DFT results

Co3Mo3Ge2Si (P-6) was studied in PBEsol, where its density of states N(E) averaged over approximately EF ± 0.2 eV equals 1.293 states/eV per atom.

Within HSE06@PBE, Ga3P2N (Cc) (-1.6% uniaxial strain along [010]) is found to have a calculated Eg of 1.79 eV.

SnIn4 (C2/m) ((001) plane strained biaxially by +1.5%) was studied in PBE (remark: doubtful), where its elastic strain energy equals 1.959 meV atom⁻¹.

cubic Laves phase LuAl2 (Fd-3m) was studied in rev-vdW-DF2, where its density of states N(E) averaged over approximately EF ± 0.2 eV equals 0.612 states/eV per atom, its polycrystalline shear modulus in the Voigt-Reuss-Hill approximation equals 63.48 GPa, its VRH-averaged elastic modulus E equals 152.7 GPa, its elastic stiffness constant C11 equals 185.0 GPa, its elastic stiffness constant C12 equals 36.05 GPa and its elastic stiffness constant C44 equals 57.07 GPa.

CuLaOS (P4/nmm) was studied in PBEsol (remark: without LO-TO splitting), where its highest-frequency Γ mode without LO–TO splitting equals 464 cm⁻¹.

TaZr2C (P63/mmc) was studied in SevenNet-0 (machine-learned potential) (remark: without LO-TO splitting), where its highest-frequency Γ mode without LO–TO splitting equals 554 cm⁻¹.

collapsed tetragonal LaFe2As2 (I4/mmm) was studied in PBEsol, where its E_form equals -0.74 eV/atom.

Within PBEsol, a nanosheet of GaTe (uniaxial strain of +1% in the sheet plane, transverse to the shortest primitive vector) is found to have an elastic strain energy of 0.413 meV atom⁻¹ and an in-plane uniaxial stress (+ tensile, − compressive) of 0.515 N/m.

HgSiO3 (C2/m) was studied in PBE+D3(BJ), where its calculated direct gap Eg,dir equals 0.698 eV.

Within PBE, Ba2InNbO6 (Amm2) is found to have a calculated Eg of 1.83 eV.

Te-I was studied in PBEsol, where its unit-cell parameter a equals 4.319 angstrom, its length of lattice vector c equals 5.956 angstrom, its ρ equals 6.608 g/cc, its average distance from each atom to its closest neighbor equals 2.911 angstrom and its minimum pair distance r_min around Te sites equals 2.911 angstrom. Experimentally, it has a = 4.456, c = 5.927 Å (hexagonal A8, 293 K) and a density of 6.237 g/cm³ (293 K).

Within vdW-DF-cx, ReW3S8 (P-6m2) is found to have a density of states N(E) averaged over approximately EF ± 0.4 eV of 0.249 states/eV per atom.